Sr2Zn2As3 [No. 12], point defect Cd_Zn (site 1 of 2), 1/12 substitution by r²SCANh => calculated largest energy gap near the Fermi level 0.799 eV, calculated electronic gap between occupied and empty levels 0.799 eV
cobalt phosphoselenide (CoPSe) [No. 29], point defect As_P, 1/8 substitution by r2SCAN => a-axis lattice constant 5.598 angstrom, cell parameter along the b axis 5.633 angstrom, unit-cell edge length c 5.588 angstrom, average bond length at the dopant site (4 nearest neighbors) 2.334 angstrom, lattice volume change on a per-atom basis 1.098 %
La2Ni [No. 12], (110)-oriented surface, 14.0 Å thin film by PBEsol (remark: doubtful: the cells may differ in a second way, such as a distortion that only some of them made, so their differences needn't come from the stated change) => work function 2.8 eV
ordered In1.5Al1.5N2P [No. 1], point defect Ge_P (next to 4 Al), 1/4 substitution by r2SCAN (remark: doubtful: the moment doesn't fit the electron count, so bands are partly filled on this k-mesh) => total spin moment per cell 0.562 μ_B, largest on-site spin moment 0.093 μ_B
Cs2BiF6 [Fm-3m], (111) surface, 10.7 Å film by SevenNet-0 (machine-learned potential) => E_surf 0.0 J m⁻²
Si6C [No. 160], point defect Si_i⁰, 42 atoms/cell by HISS => electronic DOS in a window of about ±0.4 eV centered on the Fermi energy 0.044 states/eV per atom
Ti3Se4 [No. 176], point defect N_Se (6-fold site), with 6.25% nitrogen by OFR2 => electronic DOS in a window of about ±0.4 eV centered on the Fermi energy 0.610 states/eV per atom
iron sesquioxide (Fe2O3) [No. 167], (10-11)-oriented surface, 7.8 Å thin film by SevenNet-l3i5 (machine-learned potential) => E_surf 1.3 J m⁻² [measured: Fe2O3 (haematite, R-3c): mean surface energy 1.357 J/m² (surface free energy in vacuo)]
In6N3PAs2 [P3m1] by HSE03 => electronic DOS in a window of about ±0.4 eV centered on the Fermi energy 0.100 states/eV per atom
Ni2SeTe2 [P-1], (001) surface, 19.9 Å film by r2SCAN => nearest-neighbor distance averaged over all atoms 2.418 angstrom, separation of the film's two opposite outermost atomic planes 18.59 angstrom, shortest interatomic distance d_min 2.316 angstrom
Au2Cu13 [No. 2], (100)-oriented surface, 10.7 Å thin film by AM05 => electronic DOS in a window of about ±0.2 eV centered on the Fermi energy 0.270 states/eV per atom
MgYIr4 [No. 216] by SevenNet-l3i5 (machine-learned potential) => bulk elastic modulus 196 GPa
Zr2S [P-3m1], (11-20) surface, 10.6 Å film by r2SCAN => nearest-neighbor distance averaged over all atoms 2.548 angstrom, separation of the film's two opposite outermost atomic planes 9.352 angstrom, shortest interatomic distance d_min 2.502 angstrom
Ta6FeAlGa [P-6] by SevenNet-l3i5 (machine-learned potential) => G_Hill 44.59 GPa, VRH Young's modulus 122.5 GPa, highest Γ-point phonon frequency of the simulation cell 343.4 cm^-1, ν (Hill average) 0.374, polycrystalline longitudinal elastic wave velocity v_l 4.066 km/s, v_t (polycrystal) 1.826 km/s
vanadium(IV) oxide (VO2) [No. 2], (010)-oriented surface, 5.0 Å thin film by PBEsol => electronic DOS in a window of about ±0.2 eV centered on the Fermi energy 0.412 states/eV per atom, spin polarization P close to the Fermi level 90.74 %, largest on-site spin moment 1.213 μ_B
TaPdTe2 [P21/c] by LDA (VWN) => electronic DOS in a window of about ±0.4 eV centered on the Fermi energy 0.436 states/eV per atom